Relaxed structures from a DFT study of Si substituting for Mo at the coincidence interface of tetragonal MoSi2(110) with O-terminated α-quartz SiO2(0001)

They can include metastable forms and reference structures, such as a clean host or a free molecule. Learned potentials proposed many of the starting structures, and made any amorphous part.

A periodic cell (Mo46O84Si130), relaxed in r2SCAN with the first 48 atoms held:
260
Lattice="13.5521 0 0 6.7438 11.755 0 -0.2335 0.089 22.9267" pbc="T T T"
Si 16.516 5.208 0.252
Si 14.206 8.975 0.281
Si 16.353 10.419 0.336
Si 7.395 2.476 0.444
Si 11.933 5.32 0.374
Si 7.378 5.059 0.493
Si 9.69 6.48 0.521
Si 7.354 10.395 0.459
Si 11.919 10.469 0.474
Mo 9.691 11.632 0.635
Si 2.939 2.711 0.666
Mo 9.672 3.852 0.741
Mo 14.16 3.919 0.703
Mo 7.372 7.801 0.739
Mo 16.52 7.82 0.676
Mo 18.681 11.581 0.721
Si 5.207 1.284 0.845
Mo 5.17 3.839 0.82
Si 14.221 6.475 0.783
Mo 11.906 7.844 0.814
Mo 14.148 11.671 0.774
Si 9.551 1.259 0.918
Si 5.196 6.381 0.853
Si 9.777 9.135 0.862
Si 18.684 9.075 0.961
Si 13.561 1.619 1.105
Si 11.735 5.017 20.385
Si 16.52 6.663 20.63
Si 7.005 3.799 20.745
Si 12.997 10.16 20.708
Si 10.858 0.272 20.845
Si 2.146 1.629 20.866
O 11.549 3.495 20.899
Si 7.978 8.313 20.953
O 2.802 5.294 21.49
O 13.618 8.91 21.526
O 2.365 0.235 21.636
O 16.378 7.924 21.607
O 7.434 2.557 21.688
O 6.739 5.064 21.739
O 11.591 6.006 21.662
O 17.234 10.795 21.851
O 12.468 11.173 21.883
O 11.331 1.356 22
O 8.478 7.139 22.009
O 7.2 9.367 21.969
O 1.94 2.75 22.056
Si 11.523 3.014 22.494
Si 4.015 0.57 2.94
Mo 1.788 1.891 2.898
Si 8.562 3.209 2.901
Si 13.043 3.312 2.927
Si 6.289 4.489 2.928
Si 10.797 4.507 2.853
Si 15.3 4.537 2.894
Mo 8.542 5.832 2.941
Si 10.81 7.136 2.922
Si 15.348 7.154 2.928
Si 8.498 8.418 2.928
Si 13.056 8.462 2.902
Si 8.538 11.043 2.889
Si 13.06 11.029 2.897
Si 17.538 11.039 2.892
Si 8.524 0.559 3.008
Mo 6.277 1.898 3.016
Mo 10.82 1.879 2.998
Si 4.037 3.237 2.966
Mo 4.025 5.838 3.021
Mo 13.062 5.85 2.967
Si 6.296 7.124 2.978
Si 17.522 8.428 3.027
Mo 6.281 9.731 3.028
Mo 10.777 9.747 3.019
Mo 15.316 9.737 3.021
Si 13.053 0.479 3.071
Si 9.629 6.461 5.144
Si 5.17 1.264 5.185
Si 9.698 1.265 5.212
Si 14.204 1.268 5.217
Si 2.871 2.561 5.197
Si 7.415 2.566 5.223
Si 11.916 2.561 5.215
Mo 5.147 3.873 5.237
Mo 9.67 3.871 5.213
Mo 14.174 3.868 5.223
Si 7.418 5.178 5.191
Si 11.926 5.174 5.194
Si 16.432 5.188 5.238
Si 5.122 6.48 5.225
Si 14.164 6.474 5.189
Mo 7.399 7.776 5.247
Mo 11.914 7.778 5.223
Si 9.646 9.103 5.179
Si 14.192 9.108 5.177
Si 11.911 10.404 5.206
Si 16.405 10.381 5.249
Mo 9.631 11.717 5.217
Mo 14.158 11.71 5.243
Mo 16.423 7.779 5.274
Si 18.687 9.094 5.257
Si 7.378 10.376 5.251
Mo 18.68 11.701 5.256
Si 10.756 7.118 7.346
Si 4.016 0.614 7.414
Si 13.049 8.456 7.382
Mo 10.754 9.753 7.433
Si 8.535 0.62 7.473
Si 13.021 0.612 7.493
Mo 1.749 1.918 7.467
Mo 6.283 1.918 7.477
Mo 10.782 1.934 7.481
Si 4.027 3.245 7.463
Si 8.548 3.221 7.512
Si 13.063 3.187 7.498
Si 6.268 4.534 7.487
Si 10.758 4.506 7.461
Mo 3.997 5.85 7.49
Mo 8.55 5.824 7.507
Mo 13.036 5.822 7.522
Si 6.265 7.155 7.521
Si 15.27 7.156 7.498
Si 8.507 8.441 7.472
Mo 6.246 9.727 7.508
Mo 15.258 9.768 7.52
Si 8.47 11.056 7.476
Si 13.03 11.065 7.484
Si 17.545 11.054 7.507
Si 15.31 4.524 7.551
Si 17.563 8.472 7.637
Si 11.76 7.966 9.408
Mo 5.131 3.9 9.617
Si 12.052 4.563 9.553
Mo 9.558 11.701 9.634
Si 5.102 1.336 9.666
Si 9.703 1.293 9.713
Si 14.106 1.269 9.695
Si 2.919 2.48 9.653
Si 7.35 2.593 9.749
Si 7.424 5.12 9.749
Si 9.674 6.414 9.713
Si 5.086 6.539 9.739
Si 9.579 9.216 9.688
Si 11.782 10.541 9.667
Mo 18.648 11.715 9.685
Mo 14.076 11.751 9.732
Mo 14.352 3.797 9.811
Mo 9.704 3.861 9.781
Si 2.917 5.267 9.779
Mo 7.492 7.752 9.751
Mo 16.301 7.845 9.756
Si 7.291 10.371 9.801
Si 16.391 10.464 9.759
Si 14.033 6.369 9.933
Mo 18.632 9.168 10.294
Si 14.197 9.285 10.324
Mo 11.857 2.357 10.879
Si 12.924 7.898 11.788
Si 15.669 3.977 11.89
Si 7.674 6.696 11.934
Si 8.989 11.484 11.925
Si 6.778 0.569 11.975
O 10.038 3.603 11.955
Si 16.715 8.764 11.967
O 3.549 3.266 12.381
O 11.478 8.347 12.533
O 5.45 1.328 12.569
O 18.324 8.76 12.562
O 12.525 2.03 12.679
O 8.801 5.839 12.734
O 0.917 0.133 12.761
O 6.364 6.623 12.94
O 9.784 10.449 12.86
O 13.718 7.2 13.027
O 15.876 9.664 13.015
O 15.34 5.006 13.101
Si 9.476 4.42 13.231
O 7.657 0.183 13.282
Si 4.546 2.428 13.372
Si 13.448 1.084 13.606
Si 10.673 9.309 13.572
Si 5.649 7.887 13.66
Si 14.439 6.078 13.921
O 8.281 3.618 14.047
Si 15.327 10.815 14.006
O 5.593 3.419 14.092
O 6.845 8.813 14.247
O 10.67 4.809 14.272
O 3.563 1.618 14.373
O 11.783 10.125 14.413
O 12.493 0.148 14.524
O 9.565 8.516 14.47
O 14.447 1.943 14.567
O 16.595 11.549 14.633
O 13.294 5.271 14.711
O 4.58 7.363 14.74
O 15.467 6.905 14.852
Si 6.95 3.595 14.984
O 14.379 10.105 15.096
Si 8.138 8.7 15.246
Si 2.304 1.905 15.37
Si 11.814 5.15 15.361
Si 11.193 0.072 15.477
Si 12.85 10.237 15.619
Si 16.833 7.106 15.681
O 6.788 4.999 15.771
O 7.001 2.359 16.04
O 2.513 3.371 15.987
O 11.477 6.567 16.092
O 7.9 7.395 16.146
O 8.168 10.042 16.139
O 10.944 1.486 16.202
O 12.677 11.675 16.329
O 11.916 3.953 16.446
O 2.328 0.747 16.495
O 3.527 5.766 16.536
O 18.154 10.615 16.53
O 16.648 8.412 16.608
O 12.564 9.008 16.598
Si 7.36 6.054 16.854
Si 6.553 1.208 17.093
Si 2.761 4.474 17.136
Si 11.356 2.657 17.227
Si 11.977 7.634 17.206
Si 8.544 11.162 17.241
Si 17.388 9.55 17.489
O 8.642 5.369 17.552
O 14.866 4.902 17.713
O 7.897 0.748 17.886
O 6.165 6.456 17.872
O 10.027 3.12 18.032
O 13.215 7 18.012
O 5.382 1.748 18.077
O 10.707 8.082 18.118
O 7.224 11.569 18.09
O 12.511 2.047 18.187
O 3.732 3.846 18.245
O 9.709 10.57 18.203
O 16.25 10.358 18.312
O 4.946 8.81 18.41
Si 9.361 4.457 18.664
Si 14.17 5.935 18.753
Si 13.261 0.887 19.032
Si 5.566 7.432 19.027
Si 15.328 11.52 18.973
Si 4.547 2.731 19.067
Si 10.348 9.35 19.068
O 10.562 5.334 19.314
O 15.357 6.718 19.497
O 8.225 4.06 19.729
O 13.213 5.105 19.746
O 11.721 9.798 19.782
O 14.13 10.855 19.808
O 9.567 0.634 19.947
O 4.416 6.678 19.863
O 6.855 7.792 19.943
O 18.892 11.809 19.891
O 0.799 1.617 19.974
O 3.463 1.929 19.961
O 5.625 3.496 19.982
O 9.241 8.905 20.168

A periodic cell (Mo46O84Si130), relaxed in r2SCAN with the first 48 atoms held:
260
Lattice="13.5521 0 0 6.7438 11.755 0 -0.2335 0.089 22.9267" pbc="T T T"
Si 16.516 5.208 0.252
Si 14.206 8.975 0.281
Si 16.353 10.419 0.336
Si 7.395 2.476 0.444
Si 11.933 5.32 0.374
Si 7.378 5.059 0.493
Si 9.69 6.48 0.521
Si 7.354 10.395 0.459
Si 11.919 10.469 0.474
Mo 9.691 11.632 0.635
Si 2.939 2.711 0.666
Mo 9.672 3.852 0.741
Mo 14.16 3.919 0.703
Mo 7.372 7.801 0.739
Mo 16.52 7.82 0.676
Mo 18.681 11.581 0.721
Si 5.207 1.284 0.845
Mo 5.17 3.839 0.82
Si 14.221 6.475 0.783
Mo 11.906 7.844 0.814
Mo 14.148 11.671 0.774
Si 9.551 1.259 0.918
Si 5.196 6.381 0.853
Si 9.777 9.135 0.862
Si 18.684 9.075 0.961
Si 13.561 1.619 1.105
Si 11.735 5.017 20.385
Si 16.52 6.663 20.63
Si 7.005 3.799 20.745
Si 12.997 10.16 20.708
Si 10.858 0.272 20.845
Si 2.146 1.629 20.866
O 11.549 3.495 20.899
Si 7.978 8.313 20.953
O 2.802 5.294 21.49
O 13.618 8.91 21.526
O 2.365 0.235 21.636
O 16.378 7.924 21.607
O 7.434 2.557 21.688
O 6.739 5.064 21.739
O 11.591 6.006 21.662
O 17.234 10.795 21.851
O 12.468 11.173 21.883
O 11.331 1.356 22
O 8.478 7.139 22.009
O 7.2 9.367 21.969
O 1.94 2.75 22.056
Si 11.523 3.014 22.494
Si 4.032 0.56 2.94
Mo 1.803 1.881 2.878
Si 8.581 3.2 2.909
Si 13.053 3.303 2.927
Si 6.309 4.479 2.925
Si 10.812 4.498 2.854
Si 15.316 4.527 2.892
Mo 8.561 5.824 2.933
Si 10.824 7.127 2.937
Si 15.359 7.145 2.92
Si 8.519 8.408 2.934
Si 13.066 8.45 2.911
Si 8.554 11.033 2.89
Si 13.074 11.017 2.9
Si 17.555 11.03 2.89
Si 8.539 0.549 3.005
Mo 6.295 1.888 3.004
Mo 10.84 1.867 2.981
Si 4.052 3.226 2.962
Mo 4.042 5.828 3.005
Mo 13.078 5.837 2.955
Si 6.316 7.114 2.974
Si 17.542 8.418 3.019
Mo 6.301 9.723 3.013
Mo 10.791 9.742 3.015
Mo 15.332 9.726 2.999
Si 13.078 0.469 3.067
Si 0.675 1.244 5.217
Si 5.194 1.24 5.181
Si 9.724 1.247 5.205
Si 2.899 2.541 5.181
Si 7.444 2.544 5.217
Si 11.953 2.548 5.215
Mo 14.209 3.836 5.185
Mo 5.174 3.852 5.213
Mo 9.701 3.851 5.2
Si 2.908 5.164 5.217
Si 7.452 5.157 5.187
Si 11.947 5.16 5.205
Si 9.672 6.445 5.172
Si 5.157 6.459 5.205
Si 14.186 6.458 5.179
Mo 7.428 7.762 5.231
Mo 11.942 7.764 5.206
Mo 16.457 7.766 5.239
Si 5.173 9.077 5.242
Si 9.684 9.077 5.2
Si 14.209 9.086 5.186
Si 7.415 10.359 5.246
Si 11.936 10.376 5.218
Si 16.439 10.369 5.208
Mo 9.653 11.703 5.198
Mo 14.185 11.688 5.225
Mo 18.713 11.678 5.24
Si 4.044 0.563 7.411
Mo 1.792 1.885 7.443
Mo 10.805 1.893 7.427
Si 4.056 3.207 7.447
Mo 4.041 5.819 7.447
Si 10.822 7.099 7.432
Si 15.332 7.122 7.436
Mo 10.8 9.719 7.445
Si 8.57 0.597 7.455
Si 13.055 0.608 7.503
Mo 6.305 1.891 7.454
Si 8.594 3.199 7.5
Si 13.077 3.188 7.523
Si 6.3 4.495 7.464
Si 10.843 4.465 7.537
Si 15.333 4.492 7.512
Mo 8.569 5.785 7.462
Mo 13.085 5.803 7.463
Si 6.305 7.104 7.5
Si 8.561 8.391 7.487
Si 13.07 8.427 7.458
Si 17.614 8.44 7.545
Mo 6.29 9.687 7.504
Mo 15.318 9.733 7.474
Si 8.522 11.016 7.488
Si 13.058 11.04 7.495
Si 17.587 11.031 7.509
Si 5.124 1.247 9.616
Si 2.936 2.435 9.645
Mo 5.151 3.842 9.602
Mo 11.968 7.769 9.631
Mo 9.607 11.648 9.642
Si 0.625 1.272 9.674
Si 9.83 1.265 9.742
Si 7.384 2.549 9.713
Mo 9.728 3.857 9.722
Si 7.471 5.075 9.687
Si 2.96 5.224 9.696
Si 5.139 6.445 9.736
Si 9.768 6.426 9.673
Si 14.177 6.471 9.701
Mo 7.483 7.679 9.737
Mo 16.441 7.815 9.7
Si 9.742 9.03 9.723
Si 14.192 9.138 9.749
Si 16.382 10.458 9.748
Mo 18.696 11.599 9.667
Mo 14.124 11.73 9.689
Mo 14.373 3.876 9.765
Si 12.092 5.097 9.805
Si 7.415 10.294 9.781
Si 11.851 10.366 9.756
Mo 5.14 9.136 10.15
Si 11.138 2.491 11.433
Si 6.717 0.585 11.896
Si 15.598 4.004 11.867
Si 7.635 6.679 11.923
Si 16.653 8.74 11.92
Si 8.825 11.479 11.881
Si 12.25 7.683 11.959
O 9.93 3.379 12.248
O 3.518 3.341 12.329
O 5.38 1.342 12.509
O 18.256 8.786 12.508
O 0.691 0.244 12.592
O 12.281 2.155 12.604
O 8.714 5.711 12.702
O 13.497 7.076 12.822
O 15.8 9.697 12.917
O 9.431 10.416 12.945
O 6.362 6.681 12.978
O 15.253 5.005 13.111
O 11.251 8.331 13.065
O 7.637 0.28 13.206
Si 4.436 2.409 13.31
Si 9.326 4.379 13.4
Si 13.238 1.146 13.491
Si 5.53 7.912 13.634
Si 14.292 6.095 13.837
Si 10.362 9.446 13.824
Si 15.187 10.818 13.914
O 5.452 3.351 14.138
O 3.368 1.605 14.231
O 8.138 3.596 14.176
O 6.624 8.883 14.333
O 12.261 0.197 14.372
O 10.544 4.814 14.361
O 14.254 1.952 14.483
O 4.406 7.323 14.624
O 11.417 10.392 14.601
O 13.173 5.303 14.682
O 15.283 7.007 14.739
O 9.324 8.614 14.734
O 16.402 11.478 14.717
O 14.104 10.086 14.854
Si 6.781 3.469 15.064
Si 2.128 1.811 15.271
Si 11.748 5.084 15.411
Si 7.847 8.659 15.387
Si 17.808 11.756 15.448
Si 16.671 7.071 15.578
Si 12.677 10.209 15.605
O 6.884 2.15 15.987
O 6.599 4.786 15.967
O 7.619 7.222 16.045
O 2.359 3.192 16.054
O 2.159 0.527 16.256
O 10.872 1.36 16.287
O 3.341 5.66 16.324
O 11.373 6.405 16.258
O 11.925 3.795 16.36
O 12.474 8.831 16.382
O 7.819 9.858 16.448
O 18.121 10.495 16.417
O 16.569 8.323 16.597
O 12.67 11.489 16.573
Si 7.228 5.932 16.909
Si 2.677 4.393 17.082
Si 6.512 1.112 17.169
Si 11.309 2.587 17.233
Si 11.939 7.571 17.223
Si 8.442 11.097 17.264
Si 17.346 9.481 17.431
O 8.597 5.378 17.559
O 14.822 4.867 17.72
O 7.901 0.77 17.933
O 9.989 3.137 17.989
O 6.089 6.364 17.959
O 13.229 7.025 18.019
O 5.355 1.726 18.114
O 10.713 8.096 18.145
O 12.453 2.055 18.241
O 3.742 3.86 18.167
O 16.242 10.347 18.25
O 9.694 10.572 18.162
O 7.235 11.649 18.165
O 4.908 8.763 18.367
Si 9.347 4.466 18.657
Si 14.17 5.937 18.752
Si 15.339 11.495 18.966
Si 13.24 0.93 19.091
Si 4.531 2.763 19.053
Si 5.548 7.428 19.052
Si 10.339 9.377 19.068
O 10.565 5.325 19.299
O 15.382 6.706 19.472
O 8.231 4.058 19.735
O 13.212 5.122 19.753
O 11.714 9.837 19.771
O 14.15 10.822 19.805
O 9.583 0.614 19.926
O 3.431 1.97 19.936
O 4.429 6.686 19.92
O 6.859 7.823 19.92
O 18.902 11.795 19.92
O 0.766 1.673 20.027
O 5.62 3.518 19.965
O 9.236 8.928 20.171

A slab (Mo46O84Si130, net moment 1.7 μB), relaxed in r2SCAN with the first 48 atoms held:
260
Lattice="13.5521 0 0 6.7438 11.755 0 0 0 35.76" pbc="T T F"
Si 11.735 5.017 15.068
Si 16.52 6.663 15.313
Si 7.005 3.799 15.428
Si 12.997 10.16 15.391
Si 10.858 0.272 15.528
Si 2.146 1.629 15.549
O 11.549 3.495 15.582
Si 7.978 8.313 15.636
O 16.354 5.294 16.173
O 13.618 8.91 16.209
O 2.365 0.235 16.319
O 11.591 6.006 16.345
O 16.378 7.924 16.29
O 7.434 2.557 16.372
O 6.739 5.064 16.422
O 17.234 10.795 16.534
O 12.468 11.173 16.567
O 11.331 1.356 16.683
O 1.94 2.75 16.739
O 8.478 7.139 16.692
O 7.2 9.367 16.652
Si 11.523 3.014 17.177
Si 16.282 5.297 17.862
Si 13.972 9.064 17.891
Si 16.12 10.508 17.946
Si 11.7 5.409 17.984
Si 7.162 2.565 18.054
Si 7.144 5.148 18.103
Si 9.457 6.569 18.131
Si 7.121 10.484 18.069
Si 11.685 10.558 18.084
Mo 9.457 11.721 18.245
Si 2.705 2.8 18.276
Mo 13.926 4.008 18.313
Mo 7.139 7.89 18.349
Mo 16.287 7.909 18.286
Mo 18.447 11.67 18.331
Mo 7.171 0.005 18.384
Mo 4.936 3.928 18.43
Mo 9.439 3.941 18.351
Si 13.987 6.564 18.393
Mo 11.673 7.933 18.424
Si 9.317 1.348 18.528
Si 4.974 1.372 18.454
Si 4.962 6.47 18.463
Si 9.544 9.224 18.472
Si 18.451 9.164 18.571
Si 13.327 1.708 18.715
O 4.011 2.946 6.504
O 4.979 1.691 6.686
O 5.43 7.739 6.848
O 13.777 0.624 6.863
O 8.919 5.313 6.886
O 11.01 8.505 6.966
O 15.112 11.376 7.111
O 15.076 5.348 7.19
O 7.627 11.17 7.711
Si 4.431 2.482 7.995
O 8.366 6.206 8.112
O 17.595 9.544 8.064
O 11.45 7.615 8.237
O 15.633 4.366 8.338
Si 5.094 8.264 8.331
Si 9.086 4.779 8.403
O 16.236 9.177 8.429
Si 13.546 0.547 8.461
Si 10.579 8.977 8.453
Si 15.376 10.636 8.486
Si 14.602 5.572 8.724
O 5.467 3.344 8.868
O 3.418 1.702 8.967
O 8.161 3.587 8.965
O 9.076 8.893 8.962
O 12.121 0.212 9.08
O 10.515 4.705 9.111
O 6.396 8.836 9.107
O 13.121 5.21 9.18
O 11.347 10.198 9.181
O 4.346 7.209 9.311
O 14.044 10.126 9.269
O 14.308 1.579 9.435
O 16.228 11.611 9.482
O 15.197 6.77 9.617
Si 6.767 3.547 9.796
Si 7.782 8.753 9.907
Si 11.769 5.091 10.046
Si 2.24 1.771 10.06
Si 12.687 10.22 10.107
Si 10.925 0.047 10.152
Si 16.658 7.014 10.31
O 6.629 4.957 10.572
O 7.831 7.361 10.731
O 6.849 2.323 10.841
O 2.299 3.208 10.78
O 11.476 6.48 10.829
O 7.866 9.998 10.948
O 10.853 1.417 11.001
O 12.665 11.579 10.992
O 2.451 0.576 11.138
O 11.971 3.875 11.103
O 3.409 5.646 11.135
O 12.576 8.935 11.085
O 17.999 10.538 11.128
O 16.551 8.272 11.332
Si 7.287 6.073 11.529
Si 6.497 1.089 11.807
Si 2.719 4.364 11.816
Si 12.039 7.619 11.831
Si 11.324 2.638 11.919
Si 8.499 11.105 11.93
Si 17.296 9.471 12.123
O 8.594 5.43 12.246
O 14.877 4.825 12.498
O 7.88 0.684 12.564
O 6.132 6.502 12.575
O 13.292 7.014 12.644
O 10.002 3.186 12.688
O 3.796 3.758 12.848
O 10.803 8.069 12.797
O 7.252 11.66 12.805
O 5.36 1.564 12.871
O 12.453 2.074 12.942
O 9.651 10.468 12.881
O 16.195 10.28 13.002
O 18.442 8.819 13.081
Si 9.337 4.508 13.334
Si 14.186 5.939 13.437
Si 15.328 11.48 13.645
Si 13.248 0.925 13.745
Si 4.567 2.671 13.743
Si 5.538 7.473 13.715
Si 10.365 9.305 13.743
O 10.548 5.352 14.018
O 15.357 6.734 14.196
O 8.23 4.088 14.431
O 13.205 5.15 14.446
O 11.713 9.812 14.478
O 14.146 10.862 14.539
O 12.171 0.049 14.614
O 9.581 0.607 14.607
O 4.424 6.691 14.582
O 6.829 7.838 14.638
O 14.324 1.654 14.71
O 3.458 1.942 14.671
O 5.636 3.469 14.654
O 9.278 8.841 14.869
Mo 1.567 1.972 20.506
Si 8.337 3.291 20.51
Si 12.815 3.395 20.532
Si 6.066 4.568 20.54
Si 10.572 4.591 20.457
Si 15.077 4.618 20.505
Si 10.585 7.221 20.541
Si 15.122 7.237 20.527
Si 8.279 8.502 20.544
Si 12.83 8.548 20.52
Si 8.318 11.128 20.502
Si 12.837 11.112 20.516
Si 17.315 11.125 20.499
Si 8.298 0.642 20.62
Si 3.797 0.654 20.556
Mo 6.053 1.977 20.627
Mo 10.6 1.962 20.604
Si 3.815 3.318 20.575
Mo 3.803 5.922 20.625
Mo 8.319 5.917 20.551
Mo 12.84 5.934 20.571
Si 6.076 7.206 20.586
Si 17.301 8.512 20.632
Mo 6.063 9.819 20.628
Mo 10.553 9.837 20.638
Mo 15.094 9.82 20.627
Si 12.837 0.567 20.679
Mo 2.673 0.046 22.84
Si 4.952 1.334 22.81
Si 9.48 1.341 22.811
Si 13.993 1.355 22.822
Si 2.667 2.643 22.8
Si 7.192 2.631 22.834
Si 11.709 2.642 22.844
Mo 4.93 3.943 22.845
Mo 9.455 3.94 22.811
Mo 13.971 3.942 22.808
Si 7.199 5.254 22.794
Si 11.715 5.26 22.789
Si 16.224 5.257 22.841
Si 4.913 6.549 22.822
Si 9.425 6.545 22.772
Si 13.954 6.564 22.779
Mo 11.701 7.865 22.827
Si 9.441 9.173 22.813
Si 13.969 9.187 22.803
Si 18.483 9.17 22.838
Si 11.7 10.48 22.846
Si 16.199 10.471 22.821
Mo 7.206 0.034 22.869
Mo 11.723 0.029 22.856
Mo 7.179 7.86 22.851
Mo 16.219 7.862 22.872
Si 7.183 10.462 22.851
Si 10.554 4.591 25.033
Si 10.582 7.218 25.045
Si 3.793 0.654 25.074
Si 8.333 0.683 25.146
Si 12.842 0.676 25.082
Mo 1.563 2.001 25.071
Mo 6.061 1.982 25.105
Mo 10.604 2.009 25.123
Si 3.815 3.294 25.136
Si 8.334 3.3 25.062
Si 6.034 4.573 25.084
Si 15.09 4.61 25.092
Mo 3.789 5.9 25.1
Mo 8.31 5.892 25.062
Mo 12.848 5.909 25.06
Si 6.059 7.198 25.116
Si 15.109 7.25 25.094
Si 8.304 8.484 25.11
Si 12.813 8.518 25.067
Si 17.341 8.534 25.132
Mo 6.056 9.816 25.084
Mo 10.559 9.815 25.067
Mo 15.086 9.845 25.111
Si 8.302 11.117 25.113
Si 17.362 11.142 25.107
Si 12.819 3.301 25.174
Si 12.835 11.136 25.153
Si 13.926 1.537 27.202
Si 11.641 5.25 27.181
Mo 11.711 7.817 27.237
Mo 11.792 0.08 27.286
Si 4.903 1.184 27.312
Si 7.257 2.631 27.275
Mo 9.471 3.979 27.266
Mo 13.947 4.054 27.335
Si 7.124 5.167 27.263
Si 9.494 6.58 27.28
Si 13.969 6.659 27.295
Mo 7.195 7.74 27.308
Mo 16.196 7.988 27.335
Si 13.86 9.208 27.321
Si 7.185 10.236 27.341
Si 16.276 10.616 27.319
Mo 9.353 11.718 27.287
Mo 7.21 0.05 27.372
Si 9.565 1.401 27.449
Si 2.694 2.462 27.355
Mo 4.927 3.854 27.379
Si 16.269 5.482 27.407
Si 4.889 6.571 27.364
Si 9.489 9.116 27.36
Si 18.534 9.156 27.394
Si 11.593 10.398 27.374
Mo 11.744 2.715 27.822
Si 0.464 0.114 29
Si 2.631 3.942 29.102
Si 8.298 5.874 29.137
Si 5.991 2.115 29.168
Si 12.828 5.673 29.172
Si 15.195 9.678 29.155
